Relaxed structures from a DFT study of interstitial Ni at the In core of the 90° Shockley partial in InP (F-43m)

They can include metastable forms and reference structures, such as a clean host or a free molecule. Learned potentials proposed many of the starting structures, and made any amorphous part.

The defect in the dipole's cell (In288NiP288, charge +3, net moment 1 μB), relaxed in r2SCAN:
577
Lattice="20.4103 -20.5032 0.021 22.9027 20.5032 -0.0398 0 0 16.707" pbc="T T T"
In 23.612 -16.65 0.024
P 23.51 -14.095 0.012
In 18.7 -13.246 0.011
In 25.882 -13.185 0.009
P 11.416 -10.68 0.022
P 28.304 -7.254 -0.001
In 30.704 -6.418 0.021
In 8.98 -6.347 0.014
P 30.784 -3.856 0.006
P 37.7 -3.926 -0.001
P 8.918 -3.759 0.016
In 3.974 -2.985 0.011
In 1.124 0.428 0.01
In 8.284 0.489 0.04
P 36.881 2.931 -0.007
P 7.926 3.023 -0.007
P 14.895 3.097 -0.01
In 17.342 3.872 -0.01
P 17.408 6.416 0.001
P 24.595 6.424 -0.01
P 31.878 6.354 0.038
In 34.304 7.236 -0.007
In 12.66 7.289 -0.014
In 19.814 7.27 -0.008
In 27.02 7.272 -0.002
P 12.652 9.817 -0.009
P 19.833 9.821 0.001
P 27.061 9.836 -0.007
In 15.05 10.646 0.033
In 22.233 10.688 -0.011
In 29.482 10.694 0.007
P 22.187 13.246 -0.016
P 29.467 13.268 -0.014
In 17.4 14.033 -0.005
In 24.592 14.1 -0.021
In 19.648 17.494 -0.031
P 3.562 -0.444 0.082
In 31.862 3.775 0.111
P 15.011 13.188 0.088
In 33.189 -3.082 0.288
P 33.938 -0.613 0.902
P 36.011 -0.628 1.742
In 11.679 0.676 1.899
In 12.674 -6.361 2.038
P 12.762 -3.77 1.965
In 15.259 -2.969 2.042
P 30.044 -0.494 2
P 15.698 -0.423 1.995
P 22.931 -0.433 2.044
In 18.154 0.432 2.029
In 25.379 0.447 1.983
In 40.864 0.444 2.044
P 17.632 -17.513 2.092
In 20.039 -16.651 2.102
P 19.915 -14.098 2.097
P 27.078 -14.042 2.083
In 15.029 -13.284 2.099
In 22.316 -13.24 2.101
P 15.038 -10.702 2.093
P 22.287 -10.684 2.089
P 29.447 -10.651 2.086
In 31.857 -9.874 2.092
In 10.21 -9.786 2.113
In 17.464 -9.842 2.093
In 24.682 -9.814 2.094
P 17.522 -7.271 2.09
P 24.721 -7.262 2.083
P 31.847 -7.343 2.092
P 10.229 -7.191 2.102
In 19.949 -6.418 2.085
In 27.12 -6.414 2.083
P 20.099 -3.855 2.08
P 27.226 -3.859 2.069
P 5.247 -3.81 2.107
In 36.52 -3.139 2.102
In 22.526 -2.976 2.069
In 29.623 -3.034 2.089
In 7.663 -2.914 2.135
In 4.825 0.439 2.13
P 4.398 2.977 2.083
P 18.468 2.974 2.073
P 25.695 2.993 2.056
P 11.364 3.16 2.118
In 35.544 3.71 2.079
In 28.156 3.824 2.068
In 6.738 3.925 2.072
In 20.883 3.855 2.067
In 13.775 3.966 2.102
P 35.506 6.308 2.069
P 20.991 6.408 2.079
P 28.235 6.391 2.079
P 13.83 6.486 2.091
In 30.671 7.23 2.13
In 9.046 7.323 2.055
In 16.244 7.275 2.094
In 23.399 7.281 2.078
P 16.245 9.813 2.114
P 23.436 9.84 2.079
P 30.701 9.814 2.095
In 18.64 10.668 2.091
In 25.849 10.698 2.079
P 18.591 13.217 2.092
P 25.822 13.262 2.07
In 20.978 14.087 2.075
In 28.237 14.126 2.076
P 20.849 16.642 2.057
In 23.236 17.509 2.051
P 22.868 20.056 2.056
In 34.23 -6.528 2.223
P 7.319 -0.359 2.235
P 33.03 2.882 2.249
P 34.17 -3.994 2.41
In 32.35 0.415 2.647
P 12.362 -0.497 4.003
In 28.823 0.429 4.033
In 37.093 0.424 3.992
In 11.6 -2.986 4.106
P 19.276 -0.436 4.149
P 26.435 -0.439 4.121
P 39.577 -0.44 4.059
In 21.739 0.437 4.133
P 14.925 2.998 4.146
P 36.853 2.966 4.149
In 39.293 3.829 4.133
In 24.488 3.855 4.144
P 24.455 16.652 4.142
In 19.648 17.526 4.133
P 21.238 -17.524 4.188
In 23.628 -16.657 4.198
P 16.279 -14.115 4.181
P 23.509 -14.106 4.189
In 18.697 -13.256 4.183
In 25.892 -13.235 4.192
P 11.419 -10.692 4.193
P 18.68 -10.695 4.176
P 25.854 -10.689 4.181
In 28.244 -9.851 4.18
In 13.836 -9.801 4.174
In 21.091 -9.837 4.178
P 21.143 -7.277 4.168
P 28.249 -7.316 4.176
P 13.869 -7.212 4.155
In 30.662 -6.58 4.187
In 16.314 -6.386 4.166
In 23.547 -6.405 4.169
In 9.022 -6.278 4.196
P 30.642 -4.061 4.163
P 37.712 -3.9 4.203
P 16.431 -3.808 4.163
P 23.686 -3.848 4.158
P 9.048 -3.66 4.202
In 3.953 -2.99 4.186
In 18.901 -2.983 4.158
In 26.092 -2.986 4.156
P 3.595 -0.441 4.184
In 1.169 0.432 4.157
In 14.735 0.451 4.176
P 29.348 2.947 4.179
P 22.057 2.984 4.15
P 7.857 3.117 4.18
In 17.325 3.86 4.162
In 10.2 4.04 4.235
P 31.874 6.346 4.242
P 17.407 6.405 4.179
P 24.602 6.416 4.159
P 10.241 6.551 4.157
In 34.306 7.221 4.163
In 12.649 7.327 4.178
In 19.81 7.263 4.169
In 27.026 7.275 4.163
P 19.831 9.813 4.174
P 27.073 9.844 4.163
P 12.644 9.854 4.176
In 15.057 10.631 4.21
In 22.229 10.683 4.168
In 29.496 10.716 4.175
P 22.184 13.239 4.162
P 29.504 13.301 4.16
In 17.402 14.05 4.186
In 24.586 14.095 4.156
In 31.846 3.766 4.332
P 15.032 13.164 4.263
In 8.352 0.609 4.403
In 32.928 -3.118 4.488
P 32.249 -0.631 5.126
In 10.834 0.632 5.687
P 30.168 -0.628 5.944
P 36.129 -0.502 6.137
In 40.833 0.429 6.147
P 17.531 -7.261 6.243
P 20.102 -3.852 6.236
In 29.584 -3.121 6.236
In 22.528 -2.977 6.244
P 22.908 -0.433 6.224
In 25.331 0.461 6.226
P 18.474 2.976 6.249
P 25.671 3.002 6.243
P 11.424 3.064 6.221
In 20.89 3.85 6.243
In 13.796 3.917 6.218
In 28.117 3.851 6.238
P 13.834 6.451 6.244
In 23.403 7.271 6.248
P 25.806 13.24 6.244
In 20.981 14.097 6.247
In 28.219 14.093 6.243
P 20.845 16.655 6.225
In 23.233 17.521 6.228
P 22.873 20.071 6.194
P 17.608 -17.523 6.265
In 20.023 -16.666 6.273
P 19.905 -14.11 6.274
P 27.079 -14.052 6.296
In 22.308 -13.252 6.277
In 15.073 -13.242 6.27
P 15.057 -10.675 6.256
P 22.28 -10.695 6.27
P 29.446 -10.647 6.278
In 31.854 -9.855 6.293
In 10.213 -9.795 6.281
In 17.479 -9.827 6.26
In 24.674 -9.825 6.268
P 24.709 -7.274 6.262
P 31.848 -7.322 6.299
P 10.23 -7.202 6.278
In 12.671 -6.351 6.264
In 19.956 -6.413 6.251
In 27.11 -6.444 6.269
P 5.208 -3.852 6.267
P 27.19 -3.892 6.258
P 12.743 -3.756 6.271
In 15.245 -2.966 6.279
In 36.514 -3.048 6.275
In 7.612 -2.946 6.274
P 7.045 -0.44 6.348
In 4.657 0.432 6.321
In 18.149 0.433 6.272
P 4.379 2.982 6.279
In 35.639 3.835 6.279
In 6.731 3.909 6.293
P 20.994 6.404 6.254
P 28.222 6.41 6.259
P 35.556 6.395 6.253
In 9.046 7.325 6.263
In 16.237 7.271 6.268
In 30.656 7.253 6.306
P 16.245 9.81 6.297
P 23.432 9.828 6.254
P 30.696 9.829 6.27
In 18.642 10.659 6.263
In 25.845 10.679 6.252
P 18.6 13.206 6.265
In 34.241 -6.518 6.367
P 15.679 -0.416 6.353
P 33.216 2.937 6.43
P 34.195 -3.978 6.484
In 33.847 0.462 6.82
P 10.67 -0.452 8.05
P 26.622 -0.427 8.242
In 29.118 0.437 8.183
In 37.371 0.399 8.17
P 13.9 -7.261 8.324
P 21.139 -7.267 8.345
In 16.337 -6.424 8.34
In 23.547 -6.397 8.348
P 16.483 -3.86 8.327
P 23.693 -3.836 8.335
In 11.29 -2.965 8.269
In 18.933 -3.004 8.333
In 26.1 -2.955 8.336
P 19.353 -0.465 8.315
P 39.763 -0.454 8.284
In 21.765 0.443 8.314
P 36.881 2.93 8.347
P 7.938 2.993 8.35
P 22.061 2.989 8.334
P 29.379 2.977 8.306
P 14.956 3.139 8.337
In 39.296 3.842 8.328
In 10.277 3.934 8.31
In 17.376 3.904 8.338
In 24.485 3.868 8.333
P 24.593 6.421 8.343
P 10.256 6.465 8.329
In 34.303 7.232 8.346
In 12.653 7.282 8.332
In 19.83 7.285 8.344
P 12.651 9.812 8.343
P 27.051 9.825 8.346
In 22.237 10.693 8.342
P 22.186 13.249 8.338
P 29.444 13.241 8.339
In 17.4 14.033 8.348
In 24.59 14.099 8.333
P 24.461 16.656 8.317
In 19.649 17.494 8.323
P 21.221 -17.525 8.367
In 23.608 -16.652 8.38
P 16.282 -14.103 8.364
P 23.51 -14.097 8.369
In 18.7 -13.247 8.363
In 25.885 -13.19 8.367
P 11.415 -10.686 8.375
P 18.676 -10.685 8.353
P 25.873 -10.646 8.36
In 13.843 -9.835 8.351
In 21.089 -9.828 8.355
In 28.272 -9.804 8.368
P 28.304 -7.255 8.361
In 8.954 -6.391 8.367
In 30.704 -6.418 8.376
P 30.784 -3.856 8.36
P 37.701 -3.925 8.352
P 8.865 -3.823 8.367
In 3.966 -2.991 8.364
P 3.55 -0.449 8.424
In 1.117 0.426 8.36
In 8.236 0.435 8.414
P 17.429 6.441 8.354
P 31.876 6.352 8.391
In 27.017 7.263 8.351
P 19.839 9.832 8.355
In 15.047 10.645 8.385
In 29.471 10.673 8.36
P 15.011 13.187 8.441
In 14.663 0.633 8.452
In 31.861 3.773 8.463
In 33.19 -3.083 8.641
P 33.938 -0.614 9.256
In 11.97 0.616 9.915
P 36.012 -0.629 10.096
P 12.752 -3.778 10.279
In 25.385 0.449 10.333
P 17.629 -17.514 10.447
P 27.084 -14.056 10.44
P 15.038 -10.705 10.447
P 22.284 -10.683 10.443
P 29.452 -10.68 10.447
In 31.855 -9.878 10.442
In 17.464 -9.846 10.444
In 24.678 -9.812 10.447
P 17.524 -7.276 10.437
P 24.719 -7.259 10.436
P 31.846 -7.348 10.446
In 12.672 -6.363 10.379
In 19.949 -6.42 10.435
In 27.117 -6.41 10.44
P 20.103 -3.856 10.429
P 27.224 -3.855 10.424
In 15.26 -2.984 10.388
In 22.528 -2.973 10.421
In 29.622 -3.033 10.443
P 15.845 -0.463 10.418
P 30.041 -0.493 10.353
P 22.941 -0.431 10.391
In 18.254 0.436 10.405
In 40.864 0.443 10.399
P 4.397 2.974 10.44
P 18.489 2.983 10.426
P 25.696 2.995 10.411
P 11.434 3.058 10.4
In 35.543 3.709 10.433
In 28.156 3.823 10.422
In 6.744 3.909 10.404
In 20.898 3.86 10.424
In 13.792 3.982 10.431
P 35.505 6.307 10.423
P 20.998 6.412 10.433
P 28.234 6.389 10.433
P 13.84 6.498 10.438
In 9.061 7.287 10.416
In 16.252 7.284 10.444
In 23.404 7.282 10.433
P 23.435 9.839 10.433
P 30.7 9.809 10.449
In 18.642 10.672 10.445
In 25.847 10.693 10.433
P 18.592 13.22 10.447
P 25.814 13.255 10.425
In 20.979 14.089 10.429
In 28.228 14.112 10.43
P 20.848 16.643 10.413
In 23.235 17.509 10.407
P 22.869 20.056 10.413
In 20.035 -16.651 10.457
P 19.912 -14.098 10.451
In 15.028 -13.286 10.453
In 22.312 -13.239 10.453
In 10.21 -9.793 10.468
P 10.228 -7.202 10.453
P 5.228 -3.827 10.462
In 36.52 -3.141 10.456
In 7.646 -2.947 10.489
In 4.781 0.43 10.486
In 30.671 7.226 10.485
P 16.248 9.82 10.467
In 34.229 -6.53 10.576
P 7.249 -0.399 10.594
P 33.028 2.882 10.602
P 34.169 -3.996 10.764
In 32.348 0.415 10.999
P 12.408 -0.515 12.164
In 37.092 0.424 12.346
In 11.624 -2.979 12.429
P 39.577 -0.44 12.414
In 28.822 0.43 12.388
P 21.235 -17.524 12.543
In 23.624 -16.655 12.549
P 16.277 -14.114 12.536
P 23.505 -14.105 12.542
In 18.694 -13.255 12.537
In 25.888 -13.234 12.536
P 11.418 -10.692 12.55
P 18.677 -10.694 12.53
P 25.852 -10.689 12.532
In 28.245 -9.856 12.529
In 13.835 -9.799 12.527
In 21.088 -9.836 12.531
P 21.141 -7.276 12.522
P 28.248 -7.32 12.527
P 13.867 -7.21 12.503
In 30.661 -6.582 12.54
In 16.318 -6.402 12.517
In 23.544 -6.402 12.522
In 9.026 -6.278 12.544
P 30.64 -4.062 12.516
P 16.442 -3.83 12.504
P 23.684 -3.845 12.511
P 9.062 -3.659 12.547
In 3.952 -2.995 12.544
In 18.909 -2.99 12.509
In 26.09 -2.981 12.51
P 19.339 -0.448 12.524
P 26.433 -0.435 12.477
In 1.162 0.431 12.52
In 14.748 0.435 12.519
In 21.784 0.439 12.497
P 29.348 2.948 12.534
P 14.926 2.99 12.483
P 22.065 2.988 12.511
P 36.852 2.965 12.503
P 7.866 3.106 12.531
In 39.291 3.829 12.488
In 10.247 3.929 12.502
In 17.326 3.856 12.509
In 24.494 3.859 12.502
P 17.409 6.403 12.529
P 24.605 6.419 12.515
P 10.267 6.463 12.509
In 34.306 7.221 12.518
In 12.649 7.324 12.518
In 19.812 7.263 12.521
In 27.029 7.276 12.518
P 12.639 9.849 12.528
P 19.831 9.813 12.528
P 27.075 9.845 12.518
In 22.229 10.683 12.522
In 29.498 10.717 12.528
P 22.183 13.238 12.517
P 29.507 13.302 12.512
In 17.4 14.048 12.541
In 24.585 14.093 12.512
P 24.453 16.65 12.499
In 19.646 17.525 12.489
P 37.711 -3.902 12.557
P 3.586 -0.446 12.557
P 31.874 6.346 12.597
In 15.054 10.627 12.563
P 15.03 13.161 12.618
In 8.249 0.592 12.736
In 31.846 3.767 12.686
In 32.927 -3.119 12.842
P 32.249 -0.631 13.479
In 10.818 0.562 13.783
P 30.168 -0.628 14.298
P 36.128 -0.503 14.491
In 40.831 0.429 14.504
P 17.607 -17.523 14.619
In 20.021 -16.664 14.627
P 19.903 -14.108 14.628
P 27.079 -14.043 14.641
In 15.072 -13.239 14.625
In 22.305 -13.249 14.63
P 15.055 -10.671 14.611
P 22.277 -10.693 14.622
P 29.451 -10.665 14.619
In 31.853 -9.858 14.646
In 10.215 -9.787 14.637
In 17.479 -9.828 14.616
In 24.671 -9.823 14.617
P 17.53 -7.264 14.601
P 24.707 -7.272 14.613
P 10.235 -7.19 14.631
In 19.955 -6.415 14.607
In 27.108 -6.442 14.617
In 12.675 -6.343 14.613
P 20.103 -3.855 14.593
P 27.189 -3.89 14.61
P 5.223 -3.844 14.622
P 12.756 -3.744 14.611
In 29.583 -3.121 14.59
In 7.635 -2.952 14.622
In 15.263 -2.99 14.616
In 22.529 -2.977 14.601
In 36.512 -3.048 14.629
P 22.92 -0.434 14.599
In 18.18 0.432 14.618
In 25.339 0.462 14.591
P 4.385 2.986 14.627
P 11.454 3.026 14.624
P 18.465 2.976 14.604
P 25.674 3.005 14.601
In 35.639 3.835 14.633
In 6.732 3.925 14.634
In 13.832 3.943 14.552
In 20.885 3.85 14.6
In 28.12 3.855 14.594
P 20.991 6.404 14.61
P 28.225 6.414 14.614
P 35.556 6.396 14.609
P 13.832 6.468 14.594
In 9.056 7.303 14.59
In 16.242 7.272 14.617
In 23.402 7.272 14.603
P 23.434 9.83 14.608
P 30.698 9.835 14.624
In 18.642 10.658 14.617
In 25.847 10.683 14.606
P 18.6 13.205 14.619
P 25.812 13.244 14.598
In 20.98 14.096 14.602
In 28.226 14.099 14.597
P 20.845 16.654 14.58
In 23.233 17.52 14.584
P 22.87 20.07 14.556
P 31.847 -7.324 14.652
In 34.24 -6.52 14.72
P 7.059 -0.444 14.734
P 15.726 -0.449 14.663
In 4.659 0.436 14.685
In 30.658 7.259 14.661
P 16.245 9.809 14.651
P 34.193 -3.98 14.837
P 33.216 2.937 14.784
In 33.846 0.462 15.174
Ni 12.106 1.346 16.012
P 10.84 -0.369 16.413
In 29.12 0.438 16.539
In 37.369 0.4 16.523
In 11.37 -2.935 16.647
P 39.76 -0.455 16.638
P 26.626 -0.428 16.604
P 21.226 -17.523 16.718
P 16.282 -14.101 16.718
P 18.677 -10.684 16.71
P 25.872 -10.642 16.708
In 13.843 -9.826 16.706
In 21.089 -9.828 16.71
In 28.272 -9.803 16.704
P 21.139 -7.267 16.701
P 13.897 -7.25 16.68
In 16.338 -6.421 16.698
In 23.547 -6.399 16.703
P 16.48 -3.858 16.688
P 23.693 -3.838 16.691
In 18.931 -3.007 16.688
In 26.1 -2.957 16.691
P 19.336 -0.465 16.684
In 21.752 0.442 16.679
In 14.529 0.572 16.654
P 22.057 2.988 16.688
P 29.382 2.977 16.661
In 39.296 3.844 16.682
In 24.483 3.87 16.688
In 10.251 3.975 16.685
P 10.256 6.495 16.68
P 24.469 16.658 16.67
